At the PBEsol ΔSCF on HSE06 geometries level, a Si atom (bonded to 4 O at 1.60 to 1.62 Å; 5.7 Å into the amorphous SiO2 from the interface) in a stack of nitrided SiO2 on Si(001) (remark: atoms' shifts narrowly missed their lab check; one small model of the interface; the frozen core made Si's shifts 12% too large in test molecules; includes this model's interface dipole) shows a Si 2p CLS vs. mean BE inside the Si of 3.83 eV, a Si 2p BE shift due to initial-state effects, relative to the average BE inside the Si of 1.51 eV and a final-state (relaxation) component of the Si 2p chemical shift referenced to the mean peak position inside the silicon of 2.32 eV.